Simulation summary

wurtzite CdSe [P63mc, No. 186], Ag in an interstitial position / r2SCAN+rVV10 / net atomic charge of Ag from Bader analysis, defect charge state +1 0.34 e
2H-MoSe2 [P63/mmc, No. 194], Ag in an interstitial position / r2SCAN+rVV10 / net atomic charge of Ag from Bader analysis, defect charge state +1 0.45 e / net atomic charge of Ag from Bader analysis, defect charge state 0 0.37 e